Compound; Space group; System; Theory; Remark; Result
monoclinic Ca1 In3 Sc2; P2/m, no. 10; -; optB88-vdW; -; calculated band gap 0.0 eV
tetragonal Ni1 Ru1 Sn2 V2; I-42d, no. 122; -; r2SCAN+rVV10; -; volume 17 Å³/atom
MnAlSi; P4/nmm; -; PBEsol+DMFT; -; "largest lasting moment of a d shell in the paramagnet 1.754 μB; largest instantaneous moment of a d shell 2.449 μB"
monoclinic Cu1 Nb6 Ni2 Pt3; C2/m, no. 12; -; DFT-r2SCAN; -; "density 11.99 g/cm³; mean distance to the nearest neighbour 2.742 Å; lattice constant a 9.763 Å; lattice constant b 5.503 Å; lattice constant c 6.828 Å; β of the conventional cell 91.78 °"
Ga4Al2N5Sb; P3m1; -; PET-OMat-S (machine-learned potential); -; formation energy -0.5 eV/atom
trigonal S3 Se7 Sn1 W4; P3m1, no. 156; -; DFT-r2SCAN; doubtful: it includes the strain energy of another functional's geometry; formation energy -0.3 eV/atom
cubic Ni3 Ru1 Si8; Pm-3m, no. 221; -; DFT-r2SCAN; -; volume 13 Å³/atom
trigonal Mg2 Se1 Te1; P3m1, no. 156; under an applied pressure of 3 GPa; DFT-PBEsol; -; "lowest optical phonon at the zone centre (negative if imaginary) 38.61 cm⁻¹; mean lattice thermal conductivity at 300 K 3.910 W/(m K); lattice thermal conductivity across the c axis at 300 K 4.007 W/(m K); lattice thermal conductivity along the c axis at 300 K 3.717 W/(m K); mean lattice thermal conductivity at 300 K with a single isotope of each element 3.986 W/(m K)"
monoclinic Ba1 O4 Sr1; C2/m, no. 12; -; DFT-r2SCAN; doubtful; calculated band gap 2.9 eV
Cu3Au-type NbIr3; -; +3% uniaxial deformation along [111], cell otherwise fixed; PET-OMAD-S (machine-learned potential); without LO-TO splitting; highest zone-center phonon 168 cm-1
orthorhombic Al3 Zn1; Cmmm, no. 65; -; DFT-r2SCAN; -; volume 16 Å³/atom
CsCl-type FeSi; -; biaxially strained by +3% in the (001) plane, cell otherwise fixed; PET-MAD-S 1.6 (machine-learned potential); -; "energy relative to the unstrained cell 28.16 meV/atom; mean in-plane stress, positive in tension 13.77 GPa"